Calculated properties

According to r2SCAN ΔSCF on r2SCAN+rVV10 geometries, a Cl atom (in Cl3Nb; bonded to Nb, and to Si of the surface; one of 2 alike) of reacted NbCl5 (split into Cl3Nb (on Co and Si) and 2 × Cl (on Si)) on bare CoSi2(111) slab whose topmost trilayer is Si–Co–Si (adsorbed at an areal density of 0.91/nm²) (remark: not checked against measurements; other products may be lower) has a ΔE_B(Cl 2p3/2) + Φ(adsorbate-free surface), relative to the average over 5 Cl bonded to Nb in gaseous NbCl5 of -2.05 eV, an initial-state part of the Cl 2p3/2 shift (relative to Cl bonded to Nb in gaseous NbCl5, a mean over 5 such atoms, after adding the adsorbate-free surface's work function) of 0.23 eV and a final-state (screening) part of the Cl 2p3/2 shift (relative to Cl bonded to Nb in gaseous NbCl5, a mean over 5 such atoms, after adding the adsorbate-free surface's work function) of -2.28 eV. At the HSE06 ΔSCF on r2SCAN+rVV10 geometries level, a Cl atom (in CH3Cl2Si; bonded to Si; one of 2 alike) of reacted SiMeCl3 (split into CH3Cl2Si (on O) and Cl (on Hf)) on amorphous HfO2 bearing 6.7 OH groups per square nanometer (adsorbed at an areal density of 0.84/nm²) (remark: not checked against measurements; one small patch, and a learned potential made the glass; other products may be lower) shows a core-level Cl 2p3/2 binding-energy shift (relative to Cl bonded to Si in gaseous SiMeCl3) of -1.39 eV. At the RPBE ΔSCF on r2SCAN+rVV10 geometries level, a Cl atom (bonded to 4 Cu of the surface) of reacted Si2Cl6 (split into Cl5Si2 (on Cu) and Cl (on Cu)) on clean Cu(100) (adsorbed at an areal density of 0.99/nm²) (remark: not checked against measurements; other products may be lower) shows a Cl 2p3/2 BE shift (after adding the work function of the surface without adsorbates, reference: Cl attached to Si in Si2Cl6 vapor) of -3.25 eV. At the PBEsol ΔSCF on r2SCAN+rVV10 geometries level, a Cl atom (bonded to Cl) of intact adsorbed Cl2 on F/a-Al2O3 at 7.2 F atoms nm⁻² (adsorbed at an areal density of 0.90/nm²) (remark: not checked against measurements; one small patch, and a learned potential made the glass; the surface is metastable, as it has a lower form; less sure, as electrons probably drifted into a level that the hole pulls down) shows a ΔBE(Cl 2p3/2) vs. Cl bonded to Cl in Cl2(g) of -0.80 eV. According to PBEsol ΔSCF on r2SCAN+rVV10 geometries, a Cl atom (bonded to Ta, and to Si of the surface) of intact adsorbed TaCl5 on clean (010) face of orthorhombic NiSi (Pnma, shortest axis b) (adsorbed at an areal density of 0.89/nm²) (remark: not checked against measurements; the thin slab distorts; the surface is metastable, as it has a lower form; at best metastable, as a reacted form is lower) has a ΔE_B(Cl 2p3/2) + Φ(adsorbate-free surface), relative to the average over 5 Cl bonded to Ta in gaseous TaCl5 of -1.81 eV. According to PBEsol ΔSCF on r2SCAN+rVV10 geometries, a Cl atom (bonded to Hf, and to 2 Mo of the surface) of intact adsorbed HfCp2Cl2 on Mo(110)-(2×1) with 0.5 ML of O in threefold hollow sites (adsorbed at an areal density of 0.89/nm²) (remark: not checked against measurements) has a core-level Cl 2p3/2 binding-energy shift (relative to Cl bonded to Hf in gaseous HfCp2Cl2, after adding the adsorbate-free surface's work function) of -0.12 eV. According to r2SCAN ΔSCF on r2SCAN+rVV10 geometries, a Cl atom (in AlCl2; bonded to Al, and to Ga of the surface) of reacted AlCl3 (split into AlCl2 (on Ga and N) and Cl (on Ga)) on GaN(10-10) (clean surface) (adsorbed at an areal density of 1.01/nm²) (remark: not checked against measurements; other products may be lower) has a chemical shift ΔE_b of the chlorine 2p3/2 binding energy relative to chlorine bonded to aluminum in AlCl3 vapour of -1.82 eV, a Cl 2p3/2 BE shift, initial-state part (reference: Cl bonded to Al in gas-phase AlCl3) of 0.12 eV and a final-state contribution to the Cl 2p3/2 core-level shift relative to Cl bonded to Al in gas-phase AlCl3 of -1.94 eV. According to PBEsol ΔSCF on r2SCAN+rVV10 geometries, a Cl atom (in Cl2H2O2W; bonded to W) of the adsorbed product of the step O-WCl3(OH)* + H2O → O-WCl2(OH)2* + HCl (earlier: WCl5 binds at O-H and loses Cl as HCl, then H2O replaces the grafted group's Cl with OH, releasing HCl) on (101)-oriented α-cristobalite SiO2 with a single-silanol surface concentration of 4.9 × 10¹⁴ cm⁻² (adsorbed at an areal density of 0.61/nm²) (remark: not checked against measurements; the product may have lower forms) has a chemical shift ΔE_b of the chlorine 2p3/2 binding energy relative to chlorine bonded to hydrogen in HCl vapour of -2.56 eV. According to PBEsol ΔSCF on r2SCAN+rVV10 geometries, a Cl atom (bonded to Ti of the surface; one of 3 alike) of reacted PCl3 (split into P (on Si and Ti) and 3 × Cl (on Ti)) on bare C54-TiSi2(001) (coverage 0.64 per nm²) (remark: not checked against measurements; the thin slab distorts; the surface is metastable, as it has a lower form; other products may be lower) has a Cl 2p3/2 BE shift (after adding the work function of the surface without adsorbates, reference: Cl attached to P in PCl3 vapor) of -4.60 eV. According to HSE06 ΔSCF on r2SCAN+rVV10 geometries, a Cl atom (in C2H6ClSi; bonded to Si) of reacted SiMe3Cl (split into C2H6ClSi (on C) and CH3 (on C)) on unpassivated diamond (100) 2×1 with symmetric dimers (adsorbed at an areal density of 0.99/nm²) (remark: not checked against measurements; other products may be lower) has a Cl 2p3/2 XPS chemical shift from Cl bound to Si in gas-phase chlorotrimethylsilane (TMSCl) of -0.56 eV. According to RPBE ΔSCF on r2SCAN+rVV10 geometries, a Cl atom (bonded to Ta of the surface; one of 3 alike) of reacted PCl3 (split into P (on N and Ta) and 3 × Cl (on Ta)) on adsorbate-free cubic-phase TaN(100) with structural distortion (adsorbed at an areal density of 0.65/nm²) (remark: not checked against measurements; the thin slab distorts; the surface is metastable, as it has a lower form; the slab is probably too thin, so it may be 0.4 eV off; other products may be lower) has a Cl 2p3/2 BE shift (after adding the work function of the surface without adsorbates, reference: Cl attached to P in PCl3 vapor) of -4.90 eV. At the r2SCAN ΔSCF on r2SCAN+rVV10 geometries level, a Cl atom (in Cl3Ti; bonded to Ti) of the adsorbed product of the step TiCl4 → TiCl3* + Cl* on bare AlN(10-10) (coverage 1.08 per nm²) (remark: not checked against measurements; the product may have lower forms) shows a chemical shift ΔE_b of the chlorine 2p3/2 binding energy relative to chlorine bonded to titanium in TiCl4 vapour of -3.07 eV, a Cl 2p3/2 BE shift, initial-state part (reference: Cl bonded to Ti in gas-phase TiCl4) of -1.81 eV and a final-state contribution to the Cl 2p3/2 core-level shift relative to Cl bonded to Ti in gas-phase TiCl4 of -1.26 eV. At the PBEsol ΔSCF on r2SCAN+rVV10 geometries level, a Cl atom (bonded to W, and to 2 Rh of the surface; one of 2 alike) of intact adsorbed WCl5 on clean Rh(111) (adsorbed at an areal density of 1.01/nm²) (remark: not checked against measurements; includes a rearrangement of the slab; may be in another magnetic state; at best metastable, as a reacted form is lower) shows a Cl 2p3/2 BE shift (after adding the work function of the surface without adsorbates, reference: Cl attached to H in HCl vapor) of -3.30 eV. According to PBEsol ΔSCF on r2SCAN+rVV10 geometries, a Cl atom (bonded to Ti of the surface; accepting an H bond from N; one of 2 alike) of reacted Cl2 (split into 2 × Cl (on Ti)) on (111) surface of TiN with a full NH overlayer where the next nitrogen layer would lie (adsorbed at an areal density of 1.08/nm²) (remark: not checked against measurements; an idealized termination; other products may be lower) has a Cl 2p3/2 XPS BE shift (ref. Cl bonded to Cl in Cl2 gas, adsorbate-free surface WF added) of -7.31 eV. According to r2SCAN ΔSCF on r2SCAN+rVV10 geometries, a Cl atom (bonded to Al, and to Ir of the surface) of intact adsorbed AlMeCl2 on p(2×2)-O/Ir(111) (0.25 ML, fcc hollow) (adsorbed at an areal density of 0.98/nm²) (remark: not checked against measurements; at best metastable, as a reacted form is lower) has a core-level Cl 2p3/2 binding-energy shift (relative to Cl bonded to Al in gaseous AlMeCl2, after adding the adsorbate-free surface's work function) of -1.81 eV, an initial-state part of the Cl 2p3/2 shift (relative to Cl bonded to Al in gaseous AlMeCl2, after adding the adsorbate-free surface's work function) of 1.08 eV and a final-state (screening) part of the Cl 2p3/2 shift (relative to Cl bonded to Al in gaseous AlMeCl2, after adding the adsorbate-free surface's work function) of -2.89 eV. At the HSE06 ΔSCF on r2SCAN+rVV10 geometries level, a Cl atom (in Cl3Si; bonded to Si; one of 6 alike) of the adsorbed product of the step Si2Cl6 → SiCl3* + SiCl3* (SiCl3 = trichlorosilyl) on GaAs(110) (clean surface) (adsorbed at an areal density of 0.74/nm²) (remark: not checked against measurements; the product may have lower forms) shows a chemical shift ΔE_b of the chlorine 2p3/2 binding energy relative to chlorine bonded to silicon in Si2Cl6 vapour of -2.21 eV.